Task: estimate the r²SCAN result for Sr2AsI [No. 166] (remark: without LO-TO splitting).
Answer: highest-frequency Γ mode without LO–TO splitting 153 cm^-1

Task: estimate the r²SCAN result for NaKGe2H6 [No. 6] (remark: without LO-TO splitting).
Answer: highest-frequency Γ mode without LO–TO splitting 1828 cm^-1

Task: estimate the r²SCAN result for Mg5CaAs4 [No. 164] (biaxially strained by -1.5% in the (10-10) plane) (remark: without LO-TO splitting).
Answer: highest-frequency Γ mode without LO–TO splitting 296 cm^-1

Task: estimate the PET-OMAD-S (machine-learned potential) result for Ti2TaMo3 [Cmmm] (+2% uniaxial strain along [100], other dimensions held) (remark: without LO-TO splitting).
Answer: highest-frequency Γ mode without LO–TO splitting 263 cm^-1

Task: estimate the PET-OMat-S (machine-learned potential) result for MoW2VSi8 [No. 65] (remark: without LO-TO splitting).
Answer: highest-frequency Γ mode without LO–TO splitting 428 cm^-1

Q: What does HSE06 give for PtBa3O4 [No. 139] (biaxially strained by +1% in the (001) plane, cell otherwise fixed) (remark: without LO-TO splitting)?
A: The highest-frequency Γ mode without LO–TO splitting is 614 cm^-1.

Task: estimate the r²SCAN result for Ag2Au2SnPbO4 [C2] (-0.5% biaxial strain in the (001) plane) (remark: without LO-TO splitting).
Answer: highest-frequency Γ mode without LO–TO splitting 554 cm^-1

Task: estimate the r²SCAN result for Al5P2As3 [I-4m2] (+2% biaxial strain in the (110) plane, other dimensions held) (remark: without LO-TO splitting).
Answer: highest-frequency Γ mode without LO–TO splitting 434 cm^-1